Q: What does r²SCAN give for the Pt-Zn-Ga compound PtZn2Ga (space group P63/mmc, no. 194)?
A: The shortest Pt–Ga bond length is 2.45 Å and the shortest Pt–Zn bond length is 2.61 Å.

Q: What does r2SCAN+rVV10 give for FeC6N2H4Br2 (space group Pmc21, no. 26)?
A: The maximum spin moment within an atomic sphere is 3.38 μ_B and the energy difference E_non-AM − EAM between the most stable non-altermagnetic and altermagnetic orders is -13 meV per magnetic atom.

Q: What does r²SCAN give for the calcium magnesium scandium oxide CaMgSc4O8 (space group R3m, no. 160)?
A: The average net Bader charge per Ca atom is 1.52 e, the average net Bader charge per Mg atom is 1.75 e, the average net Bader charge per Sc atom is 2.07 e and the average net Bader charge per O atom is -1.45 e.

Q: What does r2SCAN+rVV10 give for AmOBr3 (space group C2/m, no. 12)?
A: The magnitude of the Am spin magnetic moment with spin-orbit coupling is 4.35 μ_B, the magnitude of the O spin magnetic moment with spin-orbit coupling is 0.23 μ_B and the net spin magnetic moment including spin–orbit interaction is 3.91 μB per formula unit.

Q: What does r²SCAN give for the Ba-La-Ag-Al compound BaLaAg5Al5 (space group Pmmm, no. 47)?
A: The mean atomic volume is 20.8 Å³/atom.

Q: What does r²SCAN give for Nb2CoSi2 (space group Immm)?
A: The magnetization is 0.067 T and the DOS spin polarization at EF is -22 %.

Task: estimate the r2SCAN + spin-orbit coupling result for HfTa(AsO4)3 (space group R3c, no. 161).
Answer: valence-band spin splitting Δv 0.00 meV, conduction-band spin splitting 8 meV and conduction band spin splitting parameter αc 0.11 eV Å

Task: estimate the r²SCAN result for the Ni-Pd-Pt-Ga compound NiPdPtGa (space group F-43m, no. 216).
Answer: maximum spin moment within an atomic sphere 0.54 μ_B